- pyrochlore-type Sc2Si2O7: SCAN me* 1.80 mₑ
- K2SrPbSn2O7 (space group P3, No. 143): SevenNet-0 (machine-learned potential) formation energy per atom -1.68 eV per atom
- TaNbN2 (space group P-3m1): PBEsol+DMFT largest local d moment surviving at long times in the paramagnet 0.059 μB, max. d-shell μ_inst 1.600 μB, mass enhancement factor 1.060
- Sn5C4O (space group Immm, No. 71), -1.5% biaxial strain in the (001) plane: r²SCAN V/N 13.6 Å³/atom
- MgSn2S2Se (space group I4mm): r²SCAN formation energy per atom -0.74 eV per atom
- Ag-Sn-Bi compound AgSnBi (space group P-43m, No. 215): HSE06 calculated energy band gap 0.00 eV
- Nb2MoWSe8 (niobium molybdenum tungsten selenide) (space group Pm, No. 6): rev-vdW-DF2 optical reflectivity at a wavelength of 589 nm 40.53 %, index of refraction at 589 nm 4.330, optical extinction coefficient at a wavelength of 589 nm 0.848, index of refraction at 193 nm 1.368, optical extinction coefficient at a wavelength of 193 nm 2.238
- Cs2HfBr5I (space group I4mm, No. 107): LDA (remark: doubtful) me* 1.24 mₑ
- BaPbRhGe2 (space group I4mm): SevenNet-l3i5 (machine-learned potential) lowest q = 0 optical phonon frequency ν_opt (minus sign if imaginary) 43.15 cm⁻¹
- Al2BAs3 (space group Imm2, No. 44), +1.5% shear strain between [001] and [100]: PBEsol lowest q = 0 optical phonon frequency ν_opt (minus sign if imaginary) 88.55 cm⁻¹
- CdHg3STe3 (space group Pmm2): LAK (remark: doubtful: it includes the strain energy of another functional's geometry) formation energy per atom -0.18 eV per atom
- Ti2Pt2InSb (titanium platinum indium antimonide) (space group I-42d, No. 122), +2.4% biaxial strain in the (001) plane: PBEsol+DMFT largest local d moment surviving at long times in the paramagnet 0.038 μB, max. d-shell μ_inst 1.600 μB